According to DFT (r2SCAN), the (31-1) facet of monoclinic Ta4O9 [#15] has an E_vac − EF of 4.3 eV.
According to r²SCAN+rVV10, the (011) facet of triclinic Nb3S4 [#2] has an E_vac − EF of 4.5 eV.
According to DFT (r2SCAN), the (101) facet of tetragonal Sr3Nb2O7 [#139] has an E_vac − EF of 2.1 eV.
At the DFT (r2SCAN) level, the (0001) facet of trigonal Ti2NCl2 [#164] shows an E_vac − EF of 4.4 eV.
According to DFT (r2SCAN), the (102) surface of VReSi4 [P21/m] has an E_vac − EF of 4.6 eV.
According to DFT (r2SCAN), the (10-14) facet of rhombohedral NiV3O6 [#148] has an E_vac − EF of 4.2 eV.
According to DFT (r2SCAN), the (211) facet of orthorhombic YReB4 [#55] has an E_vac − EF of 4.1 eV.
According to DFT (r2SCAN), the (11-23) facet of rhombohedral Ti3Mo2Ru2 [#166] has an E_vac − EF of 3.9 eV.